pair of neutral Ne and I atoms in vacuum, zero of energy at infinitely separated atoms, lowest electronic state obtained | scalar-relativistic CCSD(T) (remark: not checked against measurements) | interaction energy (1.1 Å apart) 57.96 eV | interaction energy (1.2 Å apart) 37.60 eV | interaction energy (1.3 Å apart) 25.08 eV | interaction energy (1.4 Å apart) 17.20 eV | interaction energy (1.5 Å apart) 12.06 eV | interaction energy (1.6 Å apart) 8.583 eV
gas-phase dissociation AlMe(NMe3) → Al(NMe3) + CH3 | PBE0-D3(BJ)//ωB97X-D3(BJ) (remark: not checked against measurements) | bond dissociation energy at 0 K 2.81 eV
perovskite SrTiO3 with 4 Ba for Sr in 8 formula units, one quasi-random cell, (001) film clamped to the lattice of LaNiO3, space group P42mc | PBEsol (remark: not checked against measurements; functionals give different forms of the perovskite cell; for one orientation of the dopants) | strain energy relative to the stress-free cell 114.7 meV per formula unit | mean in-plane stress (positive if tensile) -7.3 GPa | imposed biaxial strain (positive if tensile) -3.69 %
gallium nitride (GaN), Zn interstitial (Zn_i), q = +2, defect density 1×10²⁰ cm⁻³, RTA at 300 K, without phonon-carrier scattering | HSE06 (partly with r2SCAN force constants) + T-matrix and Boltzmann transport (remark: the same calculation in r2SCAN missed its lab check on dopants that give free carriers; the defect's scattering is probably a little low) | phonon frequency (below which 50% of the heat is carried) 1.8 THz | phonon mean free path (below which 50% of the heat is carried) 1200 nm
0.5 ML O(3-fold hollow)/Mo(110)-(2×1), F atom (bonded to 2 Mo of the surface; one of 2 alike) of reacted SF6 (split into F3S (on O) and 3 × F (on Mo)), at a coverage of 0.89/nm² | r2SCAN ΔSCF on r2SCAN+rVV10 geometries (remark: its lab check passed, but had no case like this; other products may be lower) | core-level F 1s binding energy (from the Fermi level, calibrated to one measured line) 683.97 eV
gaseous MoCl3(PMe3)2, name: trichlorobis(trimethylphosphine)molybdenum | ωB97M-V//ωB97X-D3(BJ) | ground-state spin multiplicity 4
4H-silicon carbide, K replacing Si (KSi), 2a site, CN = 4 (C), d_avg = 1.88 Å | DD-RSH-CAM | distance from the K atom to its nearest neighbour, C (charge -2) 2.27 Å | displacement of the K atom from the lattice site (charge -2) 0.18 Å | distance from the K atom to its nearest neighbour, C (charge -3) 2.36 Å | displacement of the K atom from the lattice site (charge -3) 0.02 Å
α-cristobalite SiO2(101) terminated by 4.9 non-geminal single silanol groups per nm², reaction O-AlMe2* + H → O-AlMe(CH2)* + H2 (hydrogen abstraction by a radical; following O-H* + AlMe3 → O-AlMe2* + CH4; the grafted Al is bonded to one O and one OH of the surface), A = 1.63 nm² per surface cell | transition-state theory on rev-vdW-DF2//r2SCAN+rVV10 (remark: not checked against measurements) | log10 of the rate of crossing the barrier in s⁻¹ (from the gas at 1 Torr, per free site, 100 °C) 5.6 | log10 of the rate of crossing the barrier in s⁻¹ (from the gas at 1 Torr, per free site, 200 °C) 5.5 | log10 of the rate of crossing the barrier in s⁻¹ (from the gas at 1 Torr, per free site, 300 °C) 5.5 | log10 of the rate of crossing the barrier in s⁻¹ (from the gas at 1 Torr, per free site, 400 °C) 5.4
one He atom on free-standing monolayer 1H-MoS2 with two neighbouring S vacancies in the upper face, at the transition state for passing through | r2SCAN+rVV10 | height above the sheet's mid-plane -0.88 Å | lateral distance from the defect's centre 0.64 Å | Bader charge of He -0.10 e | shortest distance from the guest He to the sheet's Mo 1.74 Å | widening of the opening (mean in-plane move of the nearest atoms away from the guest) 0.12 Å | largest displacement of an atom of the sheet 0.29 Å
an adlayer of MeCp on Ir(211), 1.09 nm² cell | RPBE//rev-vdW-DF2 (remark: not checked against measurements; a forced packing, past saturation) | mean formation energy per adsorbate (3.7 per nm², against CH4(g) and H2(g)) 7.25 eV
reaction Ti(N(CH3)2)3(Cp)* → Ti(cyclo[CCHCHCHCH])(N(CH3)2)3* + H* on N/Ti-terminated TiN(100) | harmonic transition-state theory on r2SCAN+rVV10//rev-vdW-DF2 (remark: the same calculation in rev-vdW-DF2 missed its lab check on barriers) | log10 of the forward rate constant in s⁻¹ (200 °C) 6.2 | log10 of the forward rate constant in s⁻¹ (300 °C) 7.0 | log10 of the forward rate constant in s⁻¹ (400 °C) 7.7 | log10 of the backward rate constant in s⁻¹ (300 °C, per site at unit coverages) -2.2 | log10 of the reaction probability per collision from the gas (300 °C) -2.8
hydroxylated m-ZrO2(-111) slab carrying 4.5 bridging OH per nm², reaction O-H* + HfCp(OMe)3 → O-Hf(C5H5)(OMe)2* + MeOH (HfCp(OMe)3 = (cyclopentadienyl)trimethoxohafnium), A = 1.33 nm² per cell | r2SCAN+rVV10 | H-O distance at the transition state (a bond that the reaction forms) 1.42 Å | Hf-O distance at the transition state (a bond that the reaction forms) 2.05 Å | O-H distance at the transition state (a bond that the reaction breaks) 1.06 Å | lower bound on the transition state's imaginary frequency 102 cm-1
Nb⁺ + S dissociation channel of isolated NbS⁺ | ωB97M-V//ωB97X-D3(BJ) (remark: not checked against measurements; unsure, as CCSD(T) disagrees; an atom's spin-orbit lowering may be too small) | dissociation energy at 0 K 4.63 eV
clean (111) facet of Cu, reaction C6H6N* + NH3 → aniline + NH2* at a full inhibitor layer of aniline (bound by aniline → C6H6N* + ½ H2; 5.4 per nm²), A = 1.48 nm² per cell | r2SCAN+rVV10 (remark: the reference surface relaxed to a lower form) | Bader charge of the reacting H atom at the transition state 0.50 e
reaction Ti(N(CH3)2)4(g) + 2 SiCl4(g) + 2 H2(g) → TiSi2(s) + 4 CH3NCH2(g) + 8 HCl(g) | ωB97M(2) with measured sublimation enthalpies and rev-vdW-DF2's formation energy of the solid (remark: the same calculation in ωB97M-V missed its lab check) | reaction enthalpy at 298 K 9.99 eV
ligand substitution [Al(C2H3O2)2(H2O)4]⁺ + C2H3O2⁻ → [Al(C2H3O2)3(H2O)3] + H2O in aqueous solution, ligand, in any protonation state: acetate | r2SCAN-D4/SMD//B3LYP-D4 with no outer waters (remark: the same calculation in ωB97M-V/SMD missed its lab check; the method's mean absolute error on like measurements is 8.8 log units) | log10 of the binding constant at 25 °C 10.4